PBEsol predicts that Bi4AlScBa3 in Cm has an excess enthalpy over a mechanical mixture of C2/m Ba3Sc2Bi4 and C2/m Ba3Al2Bi4 of -19.05 meV atom⁻¹.